First-principles data

Formula, Space group, Theory, Bulk modulus B0 [GPa]
Ba6PdS5, C2/m, r²SCAN+rVV10, 44
AuCoTa, "I4mm, No. 107", r2SCAN, 213
KSn2Br5, I4/mcm, r²SCAN+rVV10, 17
KAs4O6Br, "P6/mmm, No. 191", r²SCAN+rVV10, 48